Simulation summary

With r2SCAN+rVV10, we obtain for an O atom (bonded to 3 W of the surface) of reacted N2O (split into N2 (on W) and O (on W)) on pristine tungsten (110) substrate (surface concentration Γ = 0.88 nm⁻²) (remark: other products may be lower) a shortest O–W bond length to the surface of 2.01 Å, a longest adsorbate–surface O–W bond of 2.07 Å and a height z (z = 0 at the top heavy atom of the adsorbate-free surface) of 1.2 Å.